SrZn2O3 in Imm2 by DFT-r2SCAN (remark: without LO-TO splitting) → highest optical phonon frequency at Γ 636 cm-1
Ra2BaNiO4 in P4/nmm by r²SCAN+U (remark: without LO-TO splitting) → highest optical phonon frequency at Γ 518 cm-1
Y3Ta2NbO12 in C2/c by DFT-r2SCAN (remark: without LO-TO splitting) → highest optical phonon frequency at Γ 831 cm-1
Tc2GaAlGeSi in P4mm by HSEsol (remark: without LO-TO splitting) → highest optical phonon frequency at Γ 435 cm-1
BaHg3Ti4O12 in Im-3 by r²SCANh (remark: without LO-TO splitting) → highest optical phonon frequency at Γ 727 cm-1
Ge4Si5O18 in C2 by DFT-r2SCAN (remark: without LO-TO splitting) → highest optical phonon frequency at Γ 1209 cm-1
BiSbOSe2 in C2/m by HSE06+D3 (remark: without LO-TO splitting) → highest optical phonon frequency at Γ 600 cm-1
HgSiO3 in I-4 by r²SCAN0 (remark: without LO-TO splitting) → highest optical phonon frequency at Γ 1096 cm-1
InSb3S6 in P2_1/m by r²SCAN+rVV10 (remark: without LO-TO splitting) → highest optical phonon frequency at Γ 342 cm-1
Ruddlesden-Popper Ca2MnO4 in I4_1/acd by r²SCAN+U (remark: without LO-TO splitting) → highest optical phonon frequency at Γ 838 cm-1
KBa7Fe2Ti3Nb3O24 in R3m by PBEsol+U (remark: without LO-TO splitting) → highest optical phonon frequency at Γ 791 cm-1
TiV2O7 in P1 by r²SCAN+U (remark: without LO-TO splitting) → highest optical phonon frequency at Γ 1063 cm-1